DFT results

Crystal & Symmetry & experiment & Theory & Result \\
\hline
WCs$_{3}$H$_{8}$ & I$\bar{4}$2m & - & r2SCAN shifted to the HSE06 gap & static refractive index n(0) 1.81; optical permittivity ε$_{opt}$ 3.29; refractive index at a wavelength of 589 nm 1.86; zero-frequency electronic birefringence Δn(0) 0.012; birefringence at a wavelength of 589 nm 0.018; threshold energy for direct absorption of 1 per micrometer 2.56 eV \\
Ga$_{2}$BaSi$_{2}$O$_{8}$ & C2/c & - & r2SCAN & dE_g/dP 45.3 meV/GPa; calculated slope of E$_{g}$ versus the natural logarithm of volume -3.75 eV; calculated slope of the minimum direct gap vs. ln(V/V$_{0}$) -3.62 eV; bulk modulus (K) 82.8 GPa \\
Ba3Zn6Si4TeO20 & C2/m & Ba3Zn6Si4TeO20 (monoclinic): band gap = 4.4 eV & GW (G0W0@r2SCAN) & calculated band gap E$_{g}$ 5.6 eV \\
VNbB$_{3}$ & Cmcm & - & r2SCAN & avg. Bader vol. (Nb) 10.9 Å³; avg. Bader vol. (V) 9.3 Å³; avg. Bader vol. (B) 8.5 Å³ \\